First-principles data

[GGA-PBEsol] Mg4Zn3CdSe8 (space group C2), +1.5% uniaxial strain along [001]: hole mass (harmonic mean over directions) = 0.365 m_e, energy relative to the unstrained cell = 0.845 meV/atom, uniaxial stress, positive in tension = 0.750 GPa
[r²SCAN+D3(BJ)] cinnabar-type HgSe (space group P3_221), at 1 GPa: hole mass (harmonic mean over directions) = 1.364 m_e; vs experiment: HgSe (zinc blende, F-43m) at ambient pressure: hole mass 0.78 m_e
[TPSS] monoclinic Sc3InO6 (space group Cm), in the InGa3O6 lattice: hole mass (harmonic mean over directions) = 2.278 m_e
[r2SCAN meta-GGA] hexagonal In2BiScO6 (space group P-6m2), in the YBiIn2O6 lattice: hole mass (harmonic mean over directions) = 1.899 m_e
[r2SCAN meta-GGA] trigonal ordered Mg0.5Zn0.5Se (space group P3m1), [0001] axis strained by +4.5%, remaining dimensions unchanged: hole mass (harmonic mean over directions) = 0.438 m_e, energy relative to the unstrained cell = 14.82 meV/atom, uniaxial stress, positive in tension = 4.321 GPa
[GGA-PBEsol] monoclinic ordered Ba0.25Ca0.75GeO3 (space group Pm), biaxial ε_∥ = -2.4%, (100) plane (remark: doubtful): hole mass (harmonic mean over directions) = 1.145 m_e, energy relative to the unstrained cell = 14.50 meV/atom
[GGA-PBEsol] monoclinic SnCd5S5Se (space group Cm), in the Cd5ZnS5Se lattice (remark: doubtful): hole mass (harmonic mean over directions) = 1.636 m_e
[rVV10] trigonal Mo2ZrSe8 (space group P-3m1) (remark: doubtful: the gap is so narrow that the bands may be inverted): hole mass (harmonic mean over directions) = 0.462 m_e